Simulation summary

Q: What does DFT-HSE06 give for C at an interstitial site in monoclinic hafnium dioxide (charge +1, spin 1/2, about C1 symmetry, nucleus: Hf with 7 O at 2.03 to 2.22 Å, 3.0 Å from the atom with the most spin) (remark: the isotropic part lacks core polarization)?
A: The A_iso(¹⁷⁷Hf) is 33.7 MHz and the ¹⁷⁷Hf dipolar HFC A_dip (A∥ = A_iso + 2A_dip) is 2.07 MHz.